{"formula": "reaction Rh(CH2CHCH2)3(g) + Si2H6(g) → Rh(CH2CHCH2)2(SiH3)(g) + SiH3CH2CHCH2(g)", "xc": "ωB97X-D3(BJ)", "reacting Rh-C bond length in reactant 1 [angstrom]": 2.13, "Mayer's bond order for the reacting rhodium-carbon bond in the first-listed reactant": 1.77, "Hirshfeld stockholder charge of the first reactant's rhodium atom [e]": 0.39, "reacting Si–Si bond distance in reactant 2 [angstrom]": 2.33, "Mayer bond order (MBO) of the second reactant's reacting Si–Si bond": 0.95, "net atomic charge of the reacting Si in reactant 2 by Hirshfeld partitioning [e]": 0.2}
{"formula": "gas-phase reaction WOCl4 + H2 → W(O)HCl3 + HCl", "xc": "transition-state theory on ωB97M-V//PBE0-D3(BJ)", "remark": "not checked against measurements", "log10 of the pseudo-first-order rate constant in s⁻¹ at 100 Pa of co-reactant and 200 °C": -13.2, "log10 of the pseudo-first-order rate constant in s⁻¹ at 100 Pa of co-reactant and 300 °C": -10.2, "log10 of the pseudo-first-order rate constant in s⁻¹ at 100 Pa of co-reactant and 400 °C": -8.0}
{"formula": "AlCl3 adsorbed on fluorinated MgO(111), with 13.1 bridging F per nm²", "case": "molecularly adsorbed at 1.09 per nm²", "xc": "rev-vdW-DF2//r²SCAN+rVV10", "remark": "not checked against measurements", "E_ads (vs. ½ Al2Cl6) [eV]": 0.21}
{"formula": "amorphous InGaZnO4", "case": "In atom (bonded to 6 O; 3.88 Å from the defect) at interstitial H (charge +1; as a hydroxyl; nearest metals Zn at 2.3 Å, In at 2.5 Å, Zn at 2.6 Å, Ga at 2.6 Å and Zn at 2.8 Å)", "xc": "LAK on r²SCAN geometries", "remark": "such values missed their lab check, which had only other elements; a learned potential made the glass", "¹¹⁵In NMR quadrupolar coupling parameter C_Q [MHz]": -180}
{"formula": "amorphous ternary oxide containing indium and gallium in a mole ratio of 2 to 1", "case": "O atom (neighbours Ga at 1.89 Å (which has 4 O), Ga at 2.02 Å (5 O), In at 2.19 Å (7 O), In at 2.23 Å (6 O)), quenched structure 2, no defects", "xc": "HSE06 ΔSCF on r²SCAN geometries", "remark": "not checked against measurements; a learned potential made the glass", "O 1s core-level shift (CLS) from the mean O binding energy in the pristine film [eV]": 0.77}
{"formula": "amorphous Si3N4 with surface densities of 4.3 NH2 and 4.3 NH per nm²", "case": "reaction [C4H7O2]* + HfCl4 → Cl* + [C4H7O2]HfCl3 at a full inhibitor layer of butanoic acid (bound by nPrCOOH + NH2* → C4H7O2* + NH3; 4.3 per nm²), 1.16 nm² slab cell, gas phase at 10 Pa", "xc": "transition-state theory on ωB97M-V//r²SCAN+rVV10", "remark": "not checked against measurements; a higher saddle may lie on the way; an unconfirmed saddle; its edge-sharing tetrahedra may be unusually reactive; one patch of a glass that a learned potential made; the slab has a lower form; with estimated vibrations", "decadic logarithm of the rate coefficient in s⁻¹ for reaction out of the adsorbed state at 250 °C": -16.1}
{"formula": "one added water molecule (whole or as two hydroxyls) in amorphous In-Zn oxide (In:Zn = 1:1)", "case": "at a site beside a void where it rests at charge 0 as two hydroxyls, with O bonded to Zn at 1.91 Å, Zn at 2.03 Å, In at 2.34 Å, and O bonded to Zn at 1.97 Å, In at 2.23 Å, Zn at 2.29 Å, Fermi level at the conduction band minimum, against water vapour", "xc": "HSE", "remark": "a learned potential made the glass; not checked against measurements, and a related check on crystals missed; without dispersion; one site in one model", "E_f (q = 0) [eV]": -0.96}
{"formula": "one S atom filling a monovacancy 3.1 Å beneath the W(100) surface", "xc": "rev-vdW-DF2", "height of S relative to the top atomic plane of the clean surface [angstrom]": -3.60, "displacement Δr of S from its nominal lattice site [angstrom]": 0.53, "minimum S–W interatomic distance [angstrom]": 2.45, "Bader net atomic charge Q(S) [e]": -0.89, "greatest distance moved by a host atom [angstrom]": 0.08}
{"formula": "aqueous cleavage of the Si-O bond of Si(CH3)2(CH2OC(O)(C(CH3)(=CH2)))-OCH2CH3 by OH⁻", "case": "with 3 extra explicit water molecules and 1 M etchant, via an associative route", "xc": "B3LYP-D4/C-PCM", "remark": "this method missed its lab check", "rise in G at 25 °C evaluated between the same two points as the ωB97M-V barrier [kJ/mol]": 72.5}
{"formula": "In(NMe2)3 adsorbed on fluorinated bixbyite In2O3(111), with 10.1 F per nm²", "case": "coverage 0.56 per nm², intact", "xc": "r²SCAN+rVV10", "remark": "the gap nearly closes, so it's sensitive to the cell and method; one of several forms of this termination; a bond of the surface opens", "net atoms-in-molecules (Bader) charge on the adsorbate [e]": 0.50, "change in vacuum level on adsorption [eV]": -0.92}
{"formula": "paired Si_Hf and V_O at the 180° DW on (010) in o-HfO2 (Pca2_1)", "case": "wall propagation by O passage through the cation plane, tetragonal mode flipped with zero polar-layer shift (local Pbca stacking), total defect charge 0, sites (0, 0, 0) and (0.25, -0.25, -0.25) of the nonpolar prototype cell, 3-fold O site, areal pair density 1/(53 Å²)", "xc": "r²SCAN on r²SCAN+rVV10 geometries", "remark": "not checked against measurements; the defect partly reverses its neighbours; a lower path may be missing", "Eb (wall step through the defect, easier direction) [eV]": 0.413, "migration barrier for the domain-wall step through the defect, harder direction [eV]": 0.988, "largest overall uphill energy for the domain wall to get past the defect, easier of the two directions [eV]": 1.600, "Ea for domain-wall motion past the defect (overall, hard direction) [eV]": 1.638}
{"formula": "diffusion of subsurface N toward the Al/Ir-terminated IrAl(110) surface", "case": "2.0 N atoms/nm², from the lowest-energy site at a depth of 2.15–4.3 Å to the lowest-energy site within 2.15 Å below the surface", "xc": "rev-vdW-DF2", "remark": "not checked against measurements; a whole plane shifted sideways, so it may depend on the slab's size", "ZPE-uncorrected overall barrier [eV]": 0.32, "zero-point energy correction to the barrier [eV]": -0.03, "kinetic prefactor (300 °C) [s⁻¹]": 8.4e+12}
{"formula": "O vacancy in the vicinity of the a-InGaZnO4/a-SiO2 interface (model no. 2)", "case": "at a depth of 1.7 Å in amorphous SiO2 from interface 1, 2-fold coordinated by Si", "xc": "HSE", "remark": "one site in one model; includes a wider rearrangement of the stack; not converged with the cell's size; this method missed its lab check; includes rebonding", "mass-weighted displacement ΔQ between charge states +2 and 0 [amu^½ Å]": 25.0}
{"formula": "bare Ru(0001) surface", "case": "reaction HfCl4 → HfCl3* + Cl* at a full inhibitor layer of bis(dimethylamino)dimethylsilane (bound by SiMe2(NMe2)2 → SiC6H17N2* + ½ H2; 1.9 per nm²), less one molecule per cell,, 1.57 nm² slab cell, gas phase at 10 Pa", "xc": "transition-state theory on optB88-vdW//r²SCAN+rVV10", "remark": "not checked against measurements; with estimated vibrations", "activation energy for reaction out of the adsorbed state from the Arrhenius equation at 250 °C [eV]": 0.31, "decadic logarithm of the rate coefficient in s⁻¹ for reaction out of the adsorbed state at 250 °C": 10.2, "log10 of the reverse rate constant in s⁻¹ at 250 °C": 11.7, "log10 of the forward rate per site in s⁻¹ at 250 °C, ignoring the reverse reaction": 4.1}
{"formula": "alpha-Ga2O3", "case": "hydrogen substitutional on oxygen, q = +1, defect density 1×10²⁰ cm⁻³, without phonon-carrier scattering", "xc": "r²SCAN + T-matrix and Boltzmann transport", "remark": "this method missed its lab check on dopants that give free carriers; the defect's scattering is probably a little low", "mode-averaged phonon-defect scattering rate at ν = 1.5 THz [ns⁻¹]": 0.72, "mode-averaged phonon-defect scattering rate at ν = 2 THz [ns⁻¹]": 2.6, "mode-averaged phonon-defect scattering rate at ν = 3 THz [ns⁻¹]": 23, "mode-averaged phonon-defect scattering rate at ν = 4 THz [ns⁻¹]": 48, "mode-averaged phonon-defect scattering rate at ν = 6 THz [ns⁻¹]": 43, "mode-averaged phonon-defect scattering rate at ν = 8 THz [ns⁻¹]": 55}
{"formula": "amorphous In-Ga-Zn-O (In:Ga:Zn = 1:2:1)", "case": "Ga atom (bonded to 4 O at 1.84 to 2.00 Å), quenched structure 2, no defects", "xc": "HSE06 on r²SCAN geometries", "remark": "such values missed their lab check; a learned potential made the glass", "⁷¹Ga quadrupolar coupling constant C_Q [MHz]": 26.2}